Simulation summary

[r²SCAN+U] Ni3SiO5 (space group P-1): enthalpy of formation = -1.8 eV/atom
[r²SCAN+rVV10] Al2NbVTe6 (space group P-1): enthalpy of formation = -0.5 eV/atom
[r²SCAN+rVV10] BiPtAlSe4 (space group C2/m): enthalpy of formation = -0.6 eV/atom
[DFT (r2SCAN)] Ga5Ge2Bi (space group R-3m): enthalpy of formation = 0.0 eV/atom
[DFT (r2SCAN)] Tl2Ba2GeSe5 (space group P-1): enthalpy of formation = -1.2 eV/atom
[DFT (r2SCAN)] BaCu3 (space group P-3), no spin: enthalpy of formation = 0.1 eV/atom
[r²SCAN+rVV10] Bi2PN (space group P-1): enthalpy of formation = -0.1 eV/atom
[r²SCAN+rVV10] Ni2Sb2Se5 (space group P63/mmc): enthalpy of formation = -0.3 eV/atom
[DFT (r2SCAN)] SrCu2RhN3 (space group Pmm2): enthalpy of formation = -0.1 eV/atom
[r²SCAN+rVV10] Ba3Mn4Zn3As4Te4 (space group I-4m2): enthalpy of formation = -0.9 eV/atom
[r²SCAN+U] Mg5Mn3O8 (space group R-3m): enthalpy of formation = -2.6 eV/atom
[r²SCAN+rVV10] Y2Co2Se5 (space group P4_2/nmc): enthalpy of formation = -1.3 eV/atom